HfZrTa2O8 (C222); DFT-PBE; volume: 13.8 Å³ per atom
Ni4O11Sr2Y2 (Cmmm, No. 65); PBE+U; volume: 11.7 Å³ per atom